Simulation summary

r2SCAN run on Y2PtIn8 (P4/mmm, no. 123) finished: bare Drude plasma energy = 4.95 eV, minimum unscreened plasma energy over polarizations = 3.59 eV, lowest-energy plasmon = 12.03 eV, plasmonic figure of merit −ε′/ε″ at 633 nm = 0.28, solar-weighted absorptance of an optically thick sample = 32 %, T_vis of a 10 nm film = 16 %
r2SCAN run on CaGa2Al6 (P4/mmm, no. 123) finished: bare Drude plasma energy = 6.75 eV, minimum unscreened plasma energy over polarizations = 4.40 eV, lowest-energy plasmon = 14.55 eV, plasmonic figure of merit −ε′/ε″ at 633 nm = 0.42, solar-weighted absorptance of an optically thick sample = 24 %, T_vis of a 10 nm film = 9 %
r2SCAN run on Zr2Rh5In (Pbam, no. 55) finished: bare Drude plasma energy = 3.19 eV, minimum unscreened plasma energy over polarizations = 2.82 eV, lowest-energy plasmon = 12.56 eV, solar-weighted absorptance of an optically thick sample = 45 %, T_vis of a 10 nm film = 14 %, hyperbolic bandwidth = 0.00 eV
r2SCAN run on Zr6Sn2Si (P-62m, no. 189) finished: bare Drude plasma energy = 2.66 eV, minimum unscreened plasma energy over polarizations = 1.63 eV, lowest-energy plasmon = 16.36 eV, plasmonic figure of merit −ε′/ε″ at 633 nm = 0.25, solar-weighted absorptance of an optically thick sample = 46 %, T_vis of a 10 nm film = 35 %